Computed values

[PBEsol+SOC] Pt5Cu (P4/mmm): calculated band gap = 0.00 eV